Within PBEsol on HSE06 geometries, the Ga(Zr)-Cl(O) associate in monoclinic ZrO2 (#14) (charge -1, spin 1/2, on the O site with 3 Zr at a mean 2.09 Å, about C1 symmetry, nucleus: Zr with 7 O at 2.03 to 2.32 Å, 3.97 Å from the atom with the most spin) (remark: not checked against measurements; this charge is never the stable one) is found to have an e²qQ/h (⁹¹Zr) of -30.7 MHz.
The Zr(Al)-Be(Al) associate in wurtzite AlN (charge +1, spin 1/2, about C1 symmetry, nucleus: Zr with 5 N at 2.02 to 2.90 Å, part of the defect, 3.79 Å from the atom with the most spin) was studied in HSE06 hybrid DFT (remark: the sign means little, as η is near 1), where its e²qQ/h (⁹¹Zr) equals 17.0 MHz and its quadrupole asymmetry parameter equals 0.96.